At the r2SCAN level, a neutral O-site vacancy (V(O)) in Ge1 Mg1 Na2 O4 (Pc) (O-rich) shows a formation energy E_f of 4.6 eV.

At the r2SCAN level, a neutral C-site vacancy (v(C)) in V2CAs MAX phase (C-rich) shows a formation energy E_f of 1.9 eV.

According to r2SCAN, a neutral N-site vacancy (V(N)) in Ca2 Fe2 Ge2 N1 (C2/m) (N-rich) has a formation energy E_f of 2.9 eV.

At the r2SCAN level, a neutral Zn-site vacancy (V(Zn)) in Cs2 Te2 Zn1 (Ibam) (Zn-rich) shows a formation energy E_f of 2.5 eV.